First-principles data

At the r2SCAN level, SrTiO3 (P21/m) (+1.5% uniaxial strain along [001]) shows a static dielectric constant of 9.7. In the lab, unstrained SrTiO3 (cubic, Pm-3m) shows a static permittivity of 320 (298 K).
According to PBEsol, Al2As3In3P2 (R3m, no. 160) (remark: doubtful) has a static dielectric constant of 14.0.
At the PBEsol level, AgBaP3Si2 (P21/m, no. 11) shows a static dielectric constant of 17.9.
According to r2SCAN+D4, BeCd4S5 (I-4, no. 82) (at 2 GPa) has a static dielectric constant of 8.7.